amorphous InGaZnO4 of low density (5.53 g/cm³), Zn atom (neighbours O at 1.84, 1.93 and 1.95 Å; nearest metal In at 3.05 Å; 2.24 Å from the defect) at an O vacancy (charge +2; the missing O was bonded to 2 In, 1 Ga and 1 Zn; nearest metals Zn at 2.2 Å, In at 2.5 Å, In at 2.6 Å, Ga at 3.0 Å and Ga at 3.3 Å) by r2SCAN ΔSCF (remark: not checked against measurements; a learned potential made the glass; includes a lasting rearrangement of the glass; without the cell's charged background, about 0.2 eV higher per unit of positive charge) => XPS chemical shift ΔEb of the Zn 2p level relative to its mean in the defect-free film 0.98 eV